tungsten cluster (n = 4) on a bare RuAl(110) substrate (minimum-energy configuration found, non-reacted with the surface) was studied in r2SCAN+rVV10 (remark: this method missed its lab check; the program warned about an electronic state; the slab's magnetism may be an artefact), where its E_b = [n E_adatom/slab − E_cluster/slab − (n − 1) E_slab]/n equals 0.29 eV, its detachment energy of one atom to an isolated adatom equals 0.58 eV, its energy per atom above the bulk-metal reference equals 1.81 eV, its average binding energy per atom of the supported cluster, free-atom reference (positive = bound) equals 6.54 eV and its binding energy relative to separate adsorbed clusters of 2 and 2 atoms (positive if bound) equals 0.54 eV.
Au4 adsorbed on single-layer 1T-PtSe₂ (minimum-energy configuration found, non-reacted with the surface) was studied in r2SCAN+rVV10 (remark: this method missed its lab check), where its E_b = [n E_adatom/slab − E_cluster/slab − (n − 1) E_slab]/n equals 0.84 eV, its detachment energy of one atom to an isolated adatom equals 1.15 eV, its energy per atom above the bulk-metal reference equals 1.43 eV, its average binding energy per atom of the supported cluster, free-atom reference (positive = bound) equals 2.39 eV and its binding energy relative to separate adsorbed clusters of 2 and 2 atoms (positive if bound) equals 1.49 eV.
a 4-atom Fe cluster on bare Si(100), with buckled dimers (p(2×2)) (lowest form found, unreacted with the surface) was studied in r2SCAN+rVV10 (remark: this method missed its lab check; an atom lies within the surface; the lowest form lies wholly beneath the top layer; the intact adatom is only metastable; rests on an intact structure that is metastable against reacting with the surface; its magnetic state differs between methods; the flat form isn't level), where its E_b = [n E_adatom/slab − E_cluster/slab − (n − 1) E_slab]/n equals 0.30 eV.
Pd5 adsorbed on single-layer 1T-SnS₂ (minimum-energy configuration found, non-reacted with the surface) was studied in rev-vdW-DF2 (remark: the same calculation in r2SCAN+rVV10 missed its lab check; rests on an intact structure that is metastable against reacting with the surface; a cluster reacted with the surface in this method; the flat form isn't level), where its E_b = [n E_adatom/slab − E_cluster/slab − (n − 1) E_slab]/n equals -0.23 eV, its energy per atom above the bulk-metal reference equals 0.84 eV, its average binding energy per atom of the supported cluster, free-atom reference (positive = bound) equals 3.18 eV and its binding energy relative to separate adsorbed clusters of 3 and 2 atoms (positive if bound) equals 0.35 eV.
a 6-atom Fe cluster on monolayer MoSe2 (lowest form found, unreacted with the surface) was studied in rev-vdW-DF2 (remark: the same calculation in r2SCAN+rVV10 missed its lab check; rests on an intact structure that is metastable against reacting with the surface), where its E_b = [n E_adatom/slab − E_cluster/slab − (n − 1) E_slab]/n equals 1.23 eV, its detachment energy of one atom to an isolated adatom equals 2.23 eV, its energy per atom above the bulk-metal reference equals 1.95 eV, its average binding energy per atom of the supported cluster, free-atom reference (positive = bound) equals 3.08 eV, its binding energy relative to separate adsorbed clusters of 4 and 2 atoms (positive if bound) equals 3.07 eV and its binding energy relative to separate adsorbed clusters of 3 and 3 atoms (positive if bound) equals 3.29 eV.
a 6-atom W cluster on hydroxylated α-Al2O3(0001), with 15.3 bridging OH per nm² (lowest form found, unreacted with the surface) was studied in GGA-PBEsol (remark: the same calculation in r2SCAN+rVV10 missed its lab check; the intact adatom is only metastable; rests on an intact structure that is metastable against reacting with the surface), where its E_b = [n E_adatom/slab − E_cluster/slab − (n − 1) E_slab]/n equals 4.54 eV.
Within r2SCAN+rVV10, a 6-atom Nb cluster on Ir(111) (lowest form found, unreacted with the surface) (remark: this method missed its lab check) is found to have an E_b = [n E_adatom/slab − E_cluster/slab − (n − 1) E_slab]/n of -0.33 eV, an energy per atom above the bulk-metal reference of 0.00 eV, an average binding energy per atom of the supported cluster, free-atom reference (positive = bound) of 6.76 eV, a binding energy relative to separate adsorbed clusters of 4 and 2 atoms (positive if bound) of 0.03 eV and a binding energy relative to separate adsorbed clusters of 3 and 3 atoms (positive if bound) of 0.18 eV.
Within r2SCAN+rVV10, a 2-atom Fe cluster on bare wurtzite ZnO(10-10) (lowest form found, unreacted with the surface) (remark: this method missed its lab check; rests on an intact structure that is metastable against reacting with the surface) is found to have an E_b = [n E_adatom/slab − E_cluster/slab − (n − 1) E_slab]/n of 0.27 eV, a detachment energy of one atom to an isolated adatom of 0.54 eV, an energy per atom above the bulk-metal reference of 1.99 eV and an average binding energy per atom of the supported cluster, free-atom reference (positive = bound) of 2.90 eV.
an adsorbed 4-atom Co cluster on hydroxylated monoclinic-phase HfO₂(1̄11) carrying 2.3 terminal and 2.3 bridging OH per nm² (minimum-energy configuration found, non-reacted with the surface) was studied in GGA-PBEsol (remark: the same calculation in r2SCAN+rVV10 missed its lab check), where its E_b = [n E_adatom/slab − E_cluster/slab − (n − 1) E_slab]/n equals 0.76 eV, its energy per atom above the bulk-metal reference equals 2.19 eV, its average binding energy per atom of the supported cluster, free-atom reference (positive = bound) equals 3.63 eV and its binding energy relative to separate adsorbed clusters of 2 and 2 atoms (positive if bound) equals 1.99 eV.
Within RPBE, Sb_2 adsorbed on pristine CoSi₂(111) with an outermost Si-Co-Si trilayer (minimum-energy configuration found, non-reacted with the surface) (remark: the same calculation in r2SCAN+rVV10 missed its lab check) is found to have an E_b = [n E_adatom/slab − E_cluster/slab − (n − 1) E_slab]/n of -0.28 eV, a detachment energy of one atom to an isolated adatom of -0.56 eV and an average binding energy per atom of the supported cluster, free-atom reference (positive = bound) of 3.00 eV.
Mo_4 cluster on the clean m-WO₃(001) surface (minimum-energy configuration found, non-reacted with the surface) was studied in GGA-PBEsol (remark: the same calculation in r2SCAN+rVV10 missed its lab check; an atom lies within the surface; rests on an intact structure that is metastable against reacting with the surface), where its E_b = [n E_adatom/slab − E_cluster/slab − (n − 1) E_slab]/n equals -0.38 eV.
Within r2SCAN+rVV10, zinc cluster (n = 3) on a bare TiN(100) substrate (minimum-energy configuration found, non-reacted with the surface) (remark: this method missed its lab check) is found to have an E_b = [n E_adatom/slab − E_cluster/slab − (n − 1) E_slab]/n of 0.36 eV, a detachment energy of one atom to an isolated adatom of 0.66 eV, an energy per atom above the bulk-metal reference of 0.91 eV and an average binding energy per atom of the supported cluster, free-atom reference (positive = bound) of 0.78 eV.
Within HSE06+D3(BJ)//r2SCAN+rVV10, a 6-atom Mn cluster on α-cristobalite SiO₂(101) at 4.9 F nm⁻² (minimum-energy configuration found, non-reacted with the surface) (remark: the same calculation in r2SCAN+rVV10 missed its lab check; rests on an intact structure that is metastable against reacting with the surface; its magnetic state differs between methods) is found to have an E_b = [n E_adatom/slab − E_cluster/slab − (n − 1) E_slab]/n of 0.65 eV, an average binding energy per atom of the supported cluster, free-atom reference (positive = bound) of 0.96 eV and a binding energy relative to separate adsorbed clusters of 4 and 2 atoms (positive if bound) of 1.71 eV.
Within r2SCAN+rVV10, a 4-atom In cluster on the β-Si₃N₄(101̄0) surface with NH₂ and NH groups at 4.5 and 4.5 per nm², respectively (minimum-energy configuration found, non-reacted with the surface) (remark: this method missed its lab check) is found to have an E_b = [n E_adatom/slab − E_cluster/slab − (n − 1) E_slab]/n of 0.91 eV, an average binding energy per atom of the supported cluster, free-atom reference (positive = bound) of 1.79 eV and a binding energy relative to separate adsorbed clusters of 2 and 2 atoms (positive if bound) of 2.01 eV.
Within GGA-PBEsol, Pd4 adsorbed on single-layer 1T-HfS₂ (minimum-energy configuration found, non-reacted with the surface) (remark: the same calculation in r2SCAN+rVV10 missed its lab check) is found to have an E_b = [n E_adatom/slab − E_cluster/slab − (n − 1) E_slab]/n of -0.35 eV, a detachment energy of one atom to an isolated adatom of -0.63 eV, an energy per atom above the bulk-metal reference of 0.76 eV and an average binding energy per atom of the supported cluster, free-atom reference (positive = bound) of 3.69 eV.
an adsorbed palladium cluster of 2 atoms on single-layer MoTe₂ (minimum-energy configuration found, non-reacted with the surface) was studied in GGA-PBEsol (remark: the same calculation in r2SCAN+rVV10 missed its lab check), where its E_b = [n E_adatom/slab − E_cluster/slab − (n − 1) E_slab]/n equals -0.09 eV, its detachment energy of one atom to an isolated adatom equals -0.19 eV, its energy per atom above the bulk-metal reference equals 1.59 eV and its average binding energy per atom of the supported cluster, free-atom reference (positive = bound) equals 2.86 eV.